{"compound": "Ba2BiNbO6", "space_group": "Amm2", "method": "r2SCAN", "remark": "doubtful", "m_e* [m_e]": 3.89}
{"compound": "SnGeSSe", "system": "sheet, -1% uniaxial strain along a shortest lattice vector", "method": "GLLB-SC", "m_e* [m_e]": 0.19}